crystal, symmetry, functional, computed band gap [eV]
C9H15CoNO7P2, Cc, HSE06 hybrid DFT, 5.02
Zr7N8, P-1, HSE06 hybrid DFT, 0.00
LaFeGa6, P4/mmm, r2SCAN meta-GGA, 0.00
Mg3RhAg2, "P-3m1, #164", r2SCAN meta-GGA, 0.00
TlZn2NpBr8, R-3, HSE06 hybrid DFT, 3.80
IrPdSb, "P4/nmm, #129", HSE06 hybrid DFT, 0.00
C17H17ClN2O2, "Pc, #7", HSE06 hybrid DFT, 3.05
BaAgAuSe2, "Cmme, #67", HSE06 hybrid DFT, 1.32